Task: estimate the detailed balance with unit sticking on RPBE//rev-vdW-DF2 result for HCN on Ru(0001) (remark: the same calculation in rev-vdW-DF2 missed its lab check on binding energies).
Answer: log10 of the desorption rate constant in s⁻¹ (200 °C) 4.3, log10 of the desorption rate constant in s⁻¹ (300 °C) 6.4 and log10 of the desorption rate constant in s⁻¹ (400 °C) 8.0

Task: estimate the r2SCAN-D4//ωB97X-D3(BJ) result for the gas-phase dissociative electron attachment e⁻ + Si(NEt2)(OMe)3 → Si(NEt2)(OMe)2 + OCH3⁻ (remark: not checked against measurements).
Answer: thermochemical threshold energy at 0 K 3.50 eV

Task: estimate the RPBE result for an Al vacancy (VAl) in Al4Ca (space group I4/mmm, No. 139) (remark: the same calculation in r2SCAN missed its lab check on diffusion in compounds).
Answer: effective formation energy (stoichiometric crystal at 300 °C) 0.60 eV

Q: What does r2SCAN-D4/SMD//B3LYP-D4 give for the oxidation of the Ga–P bond in the GaP cluster model Ga(OH)2(H2O)-PH2 by Br2 in aqueous solution (3 additional explicit water molecules, 1 M etchant, stepwise oxidation) (remark: this method missed its lab check; no saddle was found, so a constrained structure stands in for it; includes the metal's uptake of water; the metal may hold too few waters)?
A: The Gibbs energy of the second transition state relative to the separated reactants (P-Br forms, 25 °C) is -144.7 kJ/mol.

Task: estimate the rev-vdW-DF2 result for solid Ti(C11H23N2)2Cl2 (C11H23N2 has SMILES CCCCC(=NC(C)C)[N-]C(C)C) (molecular crystal, space group Pccn, 4 formula units per primitive cell) (remark: this method missed its lab check on differences between like compounds; this functional's sublimation energies depend on the pseudopotentials).
Answer: static sublimation energy (no vibrations) 168.0 kJ/mol, sublimation enthalpy at 298 K (estimated as the static energy minus 2RT) 163.1 kJ/mol, energy to separate the crystal into unrelaxed molecules 178.7 kJ/mol and energy change of a free molecule on relaxing from its shape in the crystal -10.6 kJ/mol

Q: What does r2SCAN+rVV10 give for ZrO2 in the tetragonal P42/nmc phase with 6.25% titanium substitution on the cation sublattice (+3% biaxial strain relative to the polar phase's (111) plane, lowest-energy orientation for this phase, one Zr30Ti2O64 SQS cell) (remark: this method missed its lab check; the tetragonal cell is distorted, and is tetragonal only on average)?
A: The mean static permittivity (at fixed strain) is 46.4, the static permittivity normal to the film (at fixed strain, with its fourfold axis at about 55° to the film's normal) is 29.4, the lowest principal static permittivity (at fixed strain) is 18.6, the middle principal static permittivity (at fixed strain) is 35.9 and the highest principal static permittivity (at fixed strain) is 84.8.

Q: What does dielectric-dependent range-separated hybrid r2SCAN give for CH at an selenium site in freestanding monolayer 2H-WSe2?
A: The most stable charge with Fermi level in mid gap is -1 e, the highest stable charge is 0.00 e and the lowest stable charge is -1 e.

Q: What does DD-RSH-CAM give for B replacing Ba (BBa) in rhombohedral BaTiO3 (remark: not converged with the cell's size; this method missed its lab check on levels)?
A: The emission width at 300 K (hole capture at charge 0) is 0.75 eV.

Q: What does PBE0-D3(BJ)//ωB97X-D3(BJ) give for gaseous RuOI2⁻ (doublet, anion of: diiodooxoruthenium)?
A: The electronic energy of the quartet relative to the doublet is 0.22 eV.

Q: What does r2SCAN+rVV10 give for Au ad-cluster of 5 atoms on Pt(111) (lowest total energy among the structures sampled, no cluster-surface reaction) (remark: this method missed its lab check; a larger cell may hold a lower, longer shape; the program warned about an electronic state)?
A: The binding energy per atom against isolated adatoms (positive if bound) is 0.27 eV, the energy to detach one atom as an isolated adatom is 0.45 eV, the energy per atom relative to the bulk metal is 0.19 eV, the binding energy per atom against free atoms (positive if bound) is 3.62 eV and the energy to split into adsorbed clusters of 3 and 2 atoms is 0.67 eV.

Q: What does r2SCAN-D4/SMD//B3LYP-D4 give for the aqueous cleavage of the Zn-O bond of Zn(OH)(H2O)2-OGa(OH)2(H2O) (a cluster model of an oxide of In, Ga, Zn or Sn, such as IGZO or ITO) by acid hydrolysis with H3O⁺ (1 M etchant, +3 explicit H2O, hydrolytic cleavage) (remark: this method missed its lab check; the metal has fewer neighbors than in many solids, so may react far more easily than its film; the metal may hold too few waters; ωB97M-V's barriers on metals are below measured ones; forms with a further bridge, which can be much lower, were left out)?
A: The Gibbs energy barrier at 25 °C (largest rise from the reactants or any minimum reached first) is 16.9 kJ/mol and the log10 of the Eyring rate per bond in s⁻¹ (25 °C, 1 mol/L of etchant) is 9.8.

Task: estimate the ωB97M-V/SMD//B3LYP-D4 result for the intermediate in the aqueous cleavage of the Si-H bond of Si(GeH3)2(OH)-H (a cluster model of SiGe) by HF2⁻ (3 further explicit waters, etchant at 1 mol/L, associative path; at this point: adduct).
Answer: Si-H Wiberg bond order (bond to the leaving group) 0.90, intrinsic atomic orbital charge on the central Si 0.85 e, intrinsic atomic orbital charge on the leaving H -0.18 e and Si-F Wiberg bond order (new bond) 0.41

Q: What does DD-RSH-CAM give for interstitial Fe in zinc-blende GaP (space group F-43m) (remark: a lower state may be missing; this method missed its lab check)?
A: The highest stable charge is 2 e and the lowest stable charge is 0.00 e.

Q: What does HSE06-D3(BJ)//r2SCAN+rVV10 give for the etch step (*N)2(*NH)Si(NH2) + HF(g) → (*N)(*NH)SiF(NH2) + *NH (HF breaking the Si-N back bond (to *N)) on β-phase Si3N4(0001) with mixed surface termination, 6.0 NH2 plus 6.0 NH per nm² (lateral cell area of 1.50 nm²) (remark: not checked against measurements)?
A: The adsorption energy before reaction (negative if bound) is -0.72 eV.

Q: What does PBEsol + transition-state theory with r2SCAN vibrations give for an adsorbed Ru atom on Ru/Si-terminated RuSi(110) (CsCl structure) (ideal truncation of the bulk crystal) (remark: the same calculation in r2SCAN missed its lab check on pure metals' adatoms; its lowest form is Ru on Si's site plus Si adatom; uses lower magnetic states in which it wasn't relaxed)?
A: The log10 of the defect's own diffusion coefficient in cm²/s at 300 °C (across [001]) is -16.0, the log10 of the surface mass-transport diffusivity δD in cm³/s at 100 °C (across [001], stoichiometric crystal) is -69.7, the log10 of the surface mass-transport diffusivity δD in cm³/s at 300 °C (across [001], stoichiometric crystal) is -48.5 and the log10 of the surface mass-transport diffusivity δD in cm³/s at 400 °C (across [001], stoichiometric crystal) is -42.6.

Q: What does optB88-vdW//rev-vdW-DF2 give for the reaction CH3NH2* → CH3NH* + H* on Ni-terminated δ-Ni2Si(100) (axes b < a < c) (remark: the same calculation in rev-vdW-DF2 missed its lab check)?
A: The activation barrier from the adsorbed reactant is 1.43 eV and the energy of the transition state relative to the gas-phase reactant is -0.01 eV.